{"compound": "solid Ni(C13H14) (C13H14 has SMILES c1c[cH-]c(CCCc2ccc[cH-]2)c1)", "system": "molecular crystal, space group P21/c, Z = 4 in the primitive cell", "method": "rev-vdW-DF2", "remark": "this method missed its lab check on differences between like compounds; this functional's sublimation energies depend on the pseudopotentials", "magnitude of the static lattice energy (vibrations neglected) [kJ mol⁻¹]": 98.9, "estimated sublimation enthalpy ΔH_sub at 298 K (static ΔE_sub − 2RT) [kJ mol⁻¹]": 94.0, "negative of the intermolecular lattice energy [kJ mol⁻¹]": 100.4, "negative of the monomer deformation energy in the crystal (−E_def) [kJ mol⁻¹]": -1.4}
{"compound": "MgCu4In", "space_group": "F-43m", "system": "(111) top surface, current in that plane and perpendicular to [10-1], single crystal with fully diffuse surfaces", "method": "r2SCAN + a Boltzmann size-effect model", "remark": "not checked against measurements; its bulk resistivity comes from a calculation that missed its lab check", "ρ_film (5 nm, 295 K) [μΩ·cm]": 15.9, "ρ_film (10 nm, 295 K) [μΩ·cm]": 12.5, "ρ_film (20 nm, 295 K) [μΩ·cm]": 10.7}
{"compound": "acid hydrolysis of the Si–N bond in the silicon nitride cluster model SiF3-NH2 by H3O⁺ in aqueous solution", "system": "plus 3 explicit H2O, etchant conc. 1 M, proceeding associatively", "method": "r2SCAN-D4/SMD//B3LYP-D4", "remark": "this method missed its lab check; in ωB97M-V/SMD it lies below a neighboring minimum, so is no barrier from that side; probably too high, as the hydronium must stay beside the bond", "ΔG of TS2 vs. separated reactants (H transfer, 25 °C) [kJ mol⁻¹]": 22.9}
{"compound": "the gas-phase dissociative ionization e⁻ + BHF → BF + H⁺ + 2 e⁻", "method": "PBE0-D3(BJ)//ωB97X-D3(BJ)", "remark": "not checked against measurements", "reaction threshold energy from thermochemistry at 0 K [eV]": 15.87}
{"compound": "unsupported 8-cation-layer slab model of the (01-12) surface of α-Al2O3 (corundum, R-3c)", "system": "orientation given for a 4.8 × 4.8 × 13.0 Å bulk cell, each surface carrying 1 adsorbed HCl per 24 Å²", "method": "r2SCAN+rVV10", "remark": "not checked against measurements", "surface stress σ_s parallel to the 4.75 Å side of the cell (+ tensile, − compressive) [N/m]": 0.25, "surface stress component perpendicular to the 4.75 Å axis (positive in tension) [N/m]": 1.46, "shear surface stress along the 4.75 Å cell edge (absolute value) [N/m]": 0.47}
{"compound": "*SiH3OH → *SiH2OH + *H over Ru(10-11)", "method": "rev-vdW-DF2", "remark": "this method missed its lab check; it probably has a faster way to split; no saddle, as the path falls straight to the products; a reactant or product has no intact minimum; further bonds break past the saddle", "peak energy of the proposed reaction pathway with respect to the gaseous reactant [eV]": -2.71}
{"compound": "InGaZnO4", "space_group": "P2/m", "system": "Be interstitial migration, with its cations ordered, path: the lowest for long-range travel along one line, charge +2", "method": "DFT (PBEsol)", "remark": "a rival form or path lies close; not checked against measurements", "migration volume (positive if pressure raises the barrier) [Å^3]": 2.5, "biaxial strain sensitivity of the activation energy for migration, (001) plane, tension positive [meV/%]": -127, "strain derivative of the migration barrier for uniaxial stress along [100] (tensile strain positive) [meV/%]": -43}
{"compound": "Al(111) with 5.4 Cl per nm² on its terrace", "system": "etch step *AlCl + *Cl → AlCl2(g) (the Al is an adatom, and takes Cl from the terrace), 1.10 nm² cell", "method": "r2SCAN+rVV10", "remark": "not checked against measurements; another form of the site takes a further ligand with no barrier; the saddle may be that of another motion", "reaction barrier [eV]": 0.00, "reverse barrier from the adsorbed products [eV]": 0.49}
{"compound": "NiAl", "space_group": "Pm-3m", "system": "Ga incorporated on the Al sublattice", "method": "DFT (PBEsol)", "remark": "not checked against measurements", "formation energy relative to the most stable Ga site in the extreme Ni-rich limit, where a native defect has zero formation energy [eV]": 0.00, "formation energy relative to the most stable Ga site in the extreme Al-rich limit, where a native defect has zero formation energy [eV]": 0.00, "ΔE_f relative to the most stable Ga site (midpoint chemical potentials) [eV]": 0.00}
{"compound": "SiMe3F adsorbed on bare Si(100), with buckled dimers (p(2×2))", "system": "molecular adsorption, coverage 0.85 nm⁻²", "method": "RPBE-D3//r2SCAN+rVV10", "remark": "the same calculation in r2SCAN+rVV10 missed its lab check; at best metastable, as a reacted form is lower in r2SCAN+rVV10", "adsorption energy, defined as E(adsorbate/surface) − E(surface) − E(free adsorbate) [eV]": -0.43}
{"compound": "Al(N(CH3)2)Cl2* on Al-terminated RuAl(100)", "method": "rev-vdW-DF2", "length of the longest Al-Cl bond within the adsorbed species [Å]": 2.29}
{"compound": "H_i near the a-HfO2/a-InGaZnO4 interface", "system": "depth of 3.7 Å in amorphous HfO2 from interface 2, 1 O neighbor(s) in charge state +1, 2 Hf neighbor(s) in charge state -1, E_F = E_VBM of a-InGaZnO4, referenced to molecular H2", "method": "HSE06 hybrid DFT", "remark": "one site in one model; its depth differs with its charge; not checked against measurements", "E_form(q = -1) [eV]": 4.38}
{"compound": "amorphous InGaZnO_x (In/Ga/Zn molar ratio 4/1/1)", "system": "O atom (neighbours Ga at 1.94 Å (which has 6 O), In at 2.16 Å (6 O), In at 2.26 Å (6 O), In at 2.55 Å (6 O)), quenched structure 4, no defects, broadening of 1 eV, energy axis shifted so the ZnO peak matches experiment", "method": "LAK with a full core hole on r2SCAN geometries", "remark": "such values missed their lab check; a learned potential made the glass", "O K-edge absorption onset at a cross section of 0.25 Mb [eV]": 531.38, "centre of gravity of the oxygen K-edge X-ray absorption spectrum over 528–548 eV [eV]": 538.24, "oxygen K-edge absorption peak energy (1st of 3 peaks) [eV]": 533.6, "O K-edge XAS peak position (peak 2 of 3) [eV]": 536.9, "energy of the 3rd of 3 peaks in the O K-edge XAS spectrum [eV]": 539.5}
{"compound": "O adsorbed on clean Ge(100)-p(2×2) with tilted dimers, 3.1 atoms/nm²", "system": "simulation cell with a 1.28 nm² cross-section parallel to the surface", "method": "HSE06//r2SCAN+rVV10", "remark": "a rebuilt layer, which a real surface needn't reach; r2SCAN+rVV10 missed its lab check on level shifts", "E_v of the slab relative to E_vac [eV]": -5.19, "E_CBM − E_vac of the slab [eV]": -4.07}
{"compound": "gaseous Ru(EtCp)", "system": "name: (ethylcyclopentadienyl)ruthenium", "method": "CCSD(T)//ωB97X-D3(BJ)", "IE_v [eV]": 5.48}
{"compound": "HfO2", "space_group": "Pca2_1", "system": "O interstitial next to H in an interstitial position, charge +1, at a 3-fold site of O, C1 symmetry, atom: the defect's O, with 1 O and 3 Hf as neighbours", "method": "r2SCAN meta-GGA", "remark": "the structure may be metastable in r2SCAN", "largest eigenvalue of the on-site force-constant matrix (all other atoms held fixed) [eV/Å²]": 31.3, "on-site force constant along the intermediate principal axis (all other atoms fixed) [eV/Å²]": 19.0, "on-site IFC (softest axis, other atoms fixed) [eV/Å²]": 4.76}
{"compound": "*CH2CCCHCHCHCO → *CH2CCCHCHCHC + *O over Rh(211)", "method": "rev-vdW-DF2", "transition-state C–O bond length for the bond being broken [Å]": 1.93, "TS imaginary mode frequency with a frozen slab (absolute value) [cm-1]": 417, "q_ads(TS), net Bader charge [e]": -1.20, "ZPE(TS) − ZPE(reactant state) [eV]": -0.03}
{"compound": "densified a-SiO2", "system": "reaction Si-O + H2O → Si-OH + H-O of one molecule with one Si-O bond, local geometry of one site selected for a low transition state: Si–O 1.65 Å, Si–O–Si 123°, 4 O nearest neighbours at the attacked Si, 2 Si at the leaving O", "method": "PBE0-D3(BJ) on r2SCAN+rVV10 geometries", "remark": "barely checked against measurements; the glass is a bond-switching model; probably about 0.2 eV too low, to judge by coupled cluster on molecules", "transition state energy E_TS (referenced to the free gas and pristine glass) [eV]": 0.07, "reaction barrier measured from the molecule's most stable state beside the bond [eV]": 0.52}
{"compound": "the gas-phase dissociative electron attachment e⁻ + SnH2Br2 → SnH2Br + Br⁻", "method": "PBE0-D3(BJ)//ωB97X-D3(BJ)", "remark": "not checked against measurements", "reaction threshold energy from thermochemistry at 0 K [eV]": 0.04}
{"compound": "substrate-free Hf0.5Zr0.5O2 film with a thickness of 12 cation layers, cut parallel to the (001) plane of the polar Pca21 crystal", "system": "polar c axis, layer-by-layer Hf/Zr ordering, OH⁻ and H⁺ adsorbed on the positive and negative faces respectively, each at 1 per 26 Å²", "method": "r2SCAN+rVV10", "remark": "not checked against measurements", "average Bader charge on the cations of cation plane 1, counting from the surface with positive polarization charge [e]": 2.63, "average Bader charge on the cations of cation plane 2, counting from the surface with positive polarization charge [e]": 2.67, "average Bader charge on the cations of cation plane 3, counting from the surface with positive polarization charge [e]": 2.67, "average Bader charge on the cations of cation plane 4, counting from the surface with positive polarization charge [e]": 2.67, "average Bader charge on the cations of cation plane 5, counting from the surface with positive polarization charge [e]": 2.67, "average Bader charge on the cations of cation plane 6, counting from the surface with positive polarization charge [e]": 2.67}
{"compound": "one He atom on free-standing monolayer h-BN with a triangular nine-atom hole (six B and three N) whose 9 rim atoms each carry one H", "method": "transition-state theory on rev-vdW-DF2 on r2SCAN+rVV10 geometries", "remark": "not checked against measurements; rough, by a factor of ten or more; no tunnelling", "log10(rate/s⁻¹) for single-pore barrier crossing from the gas (p = 1 bar, T = 25 °C)": 7.8, "log10(rate/s⁻¹) for single-pore barrier crossing from the gas (p = 1 bar, T = 400 °C)": 8.0}
{"compound": "amorphous Al2O3 between Mo(110) electrodes with 6.2 more O per nm²", "system": "O atom (bonded to 3 Al at 1.76 to 1.87 Å; 2.7 Å from the defect's centre; 3.7 Å into the amorphous Al2O3 from the electrode's outer plane) at an O vacancy (1.2 Å outside the electrode's outer plane) in a stack", "method": "PBEsol ΔSCF on r2SCAN geometries", "remark": "atoms' shifts narrowly missed their lab check; one small model of the interface; the stack has a lower, rebuilt form; the oxide's binding energies are probably too high", "E_B(O 1s) relative to E_F, calibrated to one measured peak [eV]": 531.67}
{"compound": "the gas-phase reaction Nb(CH3)3Cl2 → Nb(CH2)(CH3)Cl2 + CH4", "method": "ωB97M-V//PBE0-D3(BJ)", "remark": "not checked against measurements", "298 K enthalpy of reaction [kJ mol⁻¹]": 35.5}
{"compound": "Cu", "space_group": "Fm-3m", "system": "cleavage through a sheet of Re on Cu sites in the (111) plane, 4.52 Re per nm² or 1 per 4 primitive cells of the plane, neutral cell, cut between atomic planes 2.06 Å apart", "method": "r2SCAN+rVV10 on r2SCAN geometries", "remark": "the same calculation in r2SCAN missed its lab check", "E_seg per Re atom (bulk → relaxed cleavage surface, negative values weaken cohesion) [eV]": 0.43, "change in relaxed work of separation ΔW_sep/W_sep,0 relative to the pure crystal [%]": 8.3}
{"compound": "HfO2 (polar orthorhombic Pca2₁) doped with Sr on 3.12% of the cation sublattice and charge-balanced by vacancies on 1.56% of O sites", "system": "ε = -1% (biaxial), (001) film, Hf31SrO63 SQS supercell, uniform P reversal along the tetragonal-mediated path", "method": "r2SCAN+rVV10", "remark": "the tetragonal structure is distorted", "mean distance moved by the anions relative to the cations [Å]": 0.547, "effective charge of an anion over its travel [e]": -1.99}
{"compound": "HfCd", "space_group": "P4/nmm", "system": "after r2SCAN structural relaxation", "method": "r2SCAN + SOC", "ρλ along the a axis at constant λ [×10⁻¹⁶ Ω m²]": 14.4, "ρ₀λ product along c (constant mean free path approximation) [×10⁻¹⁶ Ω m²]": 18.8, "ρ_0λ from the directionally averaged conductivity in the constant-mean-free-path approximation [×10⁻¹⁶ Ω m²]": 15.6}
{"compound": "BaZrO3 with the perovskite structure", "system": "(001) film at +1% biaxial strain, space group Fmmm, pseudocubic axes a ≤ b, single domain at 0 K and fixed strain", "method": "r2SCAN+rVV10 with PBEsol's Born charges and ε∞", "remark": "not checked against measurements; its symmetry isn't settled", "average total (electronic + ionic) dielectric constant": 57.1, "static ε_r perpendicular to the film surface": 42.8, "static dielectric constant along a": 62.9, "static dielectric tensor component ε_bb": 65.6, "static relative permittivity along the c axis": 42.8}
{"compound": "4H-SiC", "space_group": "P6_3mc", "system": "Ga incorporated on the Si sublattice, 4H polytype, charge 0, spin 1/2, on the hexagonal site of Si, about C1 symmetry, nucleus: C with 4 Si at 1.89 to 1.91 Å, 2.98 Å from the atom with the most spin", "method": "DD-PBE0 on HSE06 geometries", "carbon-13 contact hyperfine coupling [MHz]": 5.83, "anisotropic ¹³C HFC A_aniso (A∥ = A_iso + 2A_aniso) [MHz]": 8.18, "local spin population from Voronoi analysis [electrons]": 0.073}
{"compound": "reaction Sc(cyclo[CCHCHCHCH])CpCl* → ScCpCl* + cyclo[CCHCHCHCH]* on Al/Sc-terminated Al3Sc(111)", "method": "RPBE//rev-vdW-DF2", "E_TS − E_IS, with the adsorbed reactant as initial state [eV]": 0.49}
{"compound": "FeB-type YPt", "space_group": "Pnma", "system": "r2SCAN structure, axes b < c < a", "method": "PBEsol + Boltzmann transport with a constant mean free path", "remark": "not checked against measurements", "three-axis average of the transverse orbital MR at a field-mean free path product of 100 T nm [%]": 1.8, "three-axis average of the transverse orbital MR at a field-mean free path product of 1000 T nm [%]": 53, "ordinary (orbital) longitudinal magnetoresistance averaged over three axes at a field–mean-free-path product of 100 T nm [%]": 1.1, "ordinary (orbital) longitudinal magnetoresistance averaged over three axes at a field–mean-free-path product of 1000 T nm [%]": 22}
{"compound": "gas-phase reaction e + ZnHCl → ZnH + Cl⁺ + 2e", "method": "ωB97M-V//ωB97X-D3(BJ)", "remark": "not checked against measurements", "reaction threshold energy from thermochemistry at 0 K [eV]": 17.63}
{"compound": "Ru interstitial in a-Si4O5N2", "system": "ensemble mean over amorphous models, lowest-energy site in each", "method": "r2SCAN+rVV10 on r2SCAN geometries", "remark": "not checked against measurements; a learned potential made the glass; inside a band", "(+2/+3) level relative to the valence band maximum [eV]": -0.66}